Simulation summary

When Mo3Te4 (R-3) is calculated with r2SCAN+SOC (remark: doubtful: it includes the strain energy of another functional's geometry), the formation energy is -0.3 eV per atom.

When Ba3Ga2O6 (I4/mmm) is calculated with SevenNet-l3i5+D3(BJ) (machine-learned potential), the lowest q = 0 optical phonon frequency ν_opt (minus sign if imaginary) is 62.97 cm^-1.

We ran r²SCAN on PbAlTi4C2 (P-6m2) and found that its formation energy is -0.8 eV per atom.

We ran DD-RSH-CAM on CuAu-ordered copper gallium sulfide (P-4m2) and found that its calculated E_g^dir is 2.112 eV. In experiments on CuGaS2 (chalcopyrite, I-42d), the band gap is 2.48 eV (polycrystal, 300 K, direct, photoacoustic spectroscopy).

We ran r²SCAN on Pt3MoSi5 (P3m1) and found that its DOS within ~0.2 eV of E_F is 0.443 states/eV per atom, its arithmetic mean of the Voigt and Reuss shear moduli is 34.91 GPa, its Young's modulus (Voigt–Reuss–Hill average) is 98.11 GPa, its elastic constant C11 is 215.1 GPa, its elastic constant C12 is 151.0 GPa and its elastic constant C13 is 140.6 GPa.

We ran r²SCAN on GaCu8 (I4/mmm) (+1% uniaxial strain along [001]) and found that its volume is 12 A^3/atom.

When Al2CuNi (P4/mmm) (-1% biaxial strain in the (001) plane) is calculated with optB88-vdW, the calculated band gap is 0.0 eV.

When Ti4Se7Te (P3m1) is calculated with r2SCAN+D3(BJ), the volume is 22 A^3/atom.

When MgZn3SeTe3 (R3m) is calculated with evGW0@r2SCAN, the calculated band gap is 2.8 eV.

We ran MACE-MPA-0 (machine-learned potential) on MoFe3B4 (Cc) and found that its polycrystalline transverse sound velocity is 4.193 km s⁻¹ and its Debye temperature Θ_D from the average sound velocity is 680.8 K.

We ran PET-OMat-S (machine-learned potential) on LuNiO3 (Pnma) (+6.75% shear strain between [010] and [100]) and found that its ΔE vs. the undeformed cell is 14.33 meV atom⁻¹ and its shear stress is 6.403 GPa.

When ZnHg2BeTe4 (R3m) is calculated with GGA-PBEsol, the volume is 30 A^3/atom.

When 4H-SnS2 (P63mc) is calculated with LDA, the median optical excitation energy is 4.828 eV.

We ran r²SCAN on RhCo2Nb3 (Cm) and found that its DOS within ~0.4 eV of E_F is 1.011 states/eV per atom.

We ran r²SCAN on disodium cyanamide (C2/m) (+1% biaxial strain in the (001) plane) and found that its direction-averaged hole mass m_h (harmonic mean) is 2.694 m0, its ΔE vs. the undeformed cell is 0.788 meV atom⁻¹ and its mean in-plane normal stress in the tension-positive convention is 0.945 GPa.

When Hf2WSSe5 (Cm) is calculated with optB88-vdW (remark: doubtful: it includes the strain energy of another functional's geometry), the formation energy is -1.1 eV per atom.